Ge2Si (space group C2/m), at 4 GPa by DFT (PBE) → lattice parameter along the a axis 13.04 angstrom, b 3.940 angstrom, lattice parameter c 5.563 angstrom, mass density 4.451 g/cm3, mean distance to the closest neighbouring atom 2.373 angstrom, min. Si–1NN distance 2.330 angstrom
Co3Cu2 (space group P-3m1, trigonal), under uniaxial strain of +2.4% in the [0001] direction by DFT (PBEsol) → lattice parameter along the a axis 2.459 angstrom, lattice parameter c 20.76 angstrom, mass density 9.283 g/cm3, mean distance to the closest neighbouring atom 2.444 angstrom, min. Co–1NN distance 2.427 angstrom, maximum distance from Co to its first-shell neighbors 2.566 angstrom
ordered Sn0.5Ge0.25Si0.25O2 (space group Cmm2, orthorhombic) by DFT (PBE) → lattice parameter along the a axis 6.486 angstrom, b 6.502 angstrom, lattice parameter c 6.068 angstrom, mass density 6.050 g/cm3, mean distance to the closest neighbouring atom 1.891 angstrom, min. O–1NN distance 1.813 angstrom
Au3In5Sn3Sb (space group Amm2, orthorhombic) by DFT (PBEsol) → lattice parameter along the a axis 4.637 angstrom, b 9.764 angstrom, lattice parameter c 13.53 angstrom, mass density 8.907 g/cm3, mean distance to the closest neighbouring atom 2.852 angstrom